Calculated properties

At the r2SCAN-D4//ωB97X-D3(BJ) (ωB97X-V for some structures) level, the gas-phase oxidative addition Ru(PhEt) + CH4 → RuH(PhEt)(CH3) (PhEt: ethylbenzene) (remark: the same calculation in ωB97M-V missed its lab check on transition metals' reaction enthalpies) shows a ΔH of reaction at 298 K of -102.9 kJ mol⁻¹.

According to HSE06 ΔSCF on r2SCAN+rVV10 geometries, a Sb atom (in C8H23OSb2Si2; bonded to 2 Si and Sb) of the adsorbed product of the step O-Sb(OEt)2* + Sb(SiMe3)3 → O-Sb(OEt)(Sb(SiMe3)2)* + SiMe3(OEt) (earlier: Sb(OEt)3 binds at O-H and loses OEt as EtOH) on α-cristobalite SiO2(101) with 4.9 single silanols per nm² (coverage 0.61 per nm²) (remark: its lab check passed, but had no case like this; its calibration, in a metal, may not carry over; the product may have lower forms; less sure, as electrons probably drifted into a level that the hole pulls down) has a Sb 3d5/2 core-level binding energy (CLBE, from the surface's pre-adsorption vacuum level, aligned to one measured peak) of 533.47 eV.

At the DFT (r2SCAN) level, iron impurity atoms dissolved in Al3Ru2 (I4/mmm) (chemical-potential range limited by precipitation of the pure elements or by vacancies forming spontaneously, without other compounds as competing phases) (remark: this method missed its lab check; this route is in doubt) shows a Ru-rich equilibrium activation enthalpy of diffusion via V_Ru, with its most stable site as the zero of energy of 6.96 eV, an activation energy for Al-vacancy-mediated diffusion at equilibrium under Ru-rich conditions, referenced to the most stable site of 2.83 eV, an activation energy for Ru-vacancy-mediated diffusion at equilibrium under Al-rich conditions, referenced to the most stable site of 3.83 eV and an Al-rich equilibrium activation enthalpy of diffusion via V_Al, with its most stable site as the zero of energy of 6.08 eV.

According to HSE06 on r2SCAN+rVV10 geometries, parallel bilayer of ZnBr2 in the CdI2 structure on PtSe2, stacking AbC–AbC (stacking listed bottom to top, anions in uppercase, layers strained to a common in-plane lattice constant) (remark: not checked against measurements) has a VB edge position at Γ relative to E_vac on the upper side of -5.950 eV, a wavefunction weight on layer 1 from the bottom at the valence band edge E_v of 100 %, a wavefunction weight on layer 2 from the bottom at the valence band edge E_v of 0.00 %, an energy of the conduction band bottom at 0.44 of the Γ-to-M distance, measured from the vacuum level above of -3.991 eV, a wavefunction weight on layer 1 from the bottom at the conduction band edge E_c of 98 % and a wavefunction weight on layer 2 from the bottom at the conduction band edge E_c of 2 %.

At the r2SCAN+rVV10//rev-vdW-DF2 level, Ni(CH2CHCH) adsorbed on Al-terminated NiAl(100) (remark: the same calculation in rev-vdW-DF2 missed its lab check) shows an energy of formation from Ni(s), CH4(g) and H2(g) of 1.94 eV.

According to DFT (r2SCAN), a Zn atom (bonded to 4 O; 2.59 Å from the defect) at an O vacancy holding two H (charge +2; as one H on metal and a hydroxyl; the missing O was bonded to 3 In and 1 Zn; nearest metals Zn at 1.8 Å, In at 2.2 Å, In at 2.3 Å, In at 2.8 Å and In at 3.0 Å) in amorphous In-Zn oxide (In:Zn = 1:1) (remark: not checked against measurements; a learned potential made the glass; without the cell's charged background, about 0.2 eV higher per unit of positive charge; with the core hole its sign may differ) has a Zn 1s BE shift (initial state only) vs. mean Zn BE of the defect-free film of 0.12 eV and a Zn 1s binding energy shift without final-state effects, relative to the same atom in the absence of the defect of 0.15 eV.

According to HSE06 on r2SCAN geometries, an O atom (bonded to 2 In, 1 Ga and 1 Zn; 3.07 Å from the defect) at an O vacancy with one H 2.1 Å away (charge -1; as H on metal; the missing O was bonded to 3 In; the metals nearest to the vacant site are In at 1.8 Å, In at 2.1 Å, In at 2.5 Å, In at 3.7 Å and In at 3.7 Å) in amorphous In-Ga-Zn-O (In:Ga:Zn = 3:1:2) (remark: such values missed their lab check; a learned potential made the glass; the structure isn't a minimum in HSE06; it may ionize in a larger cell; metals trap two of the electrons, and in HSE06 such forms are almost never as stable as charge +1) has a C_Q(¹⁷O) of -3.76 MHz.

At the PBEsol on HSE06 geometries level, a Re dopant on an Al site (Re_Al) in α-Al2O3 (R-3c) (charge -1, spin 1/2, about C1 symmetry, nucleus: Al with 6 O at 1.81 to 2.00 Å, 3.28 Å from the atom with the most spin) shows an aluminum-27 nuclear quadrupole coupling eQV_zz/h of -3.85 MHz and a net spin within the atom's Voronoi cell of 0.004 electrons.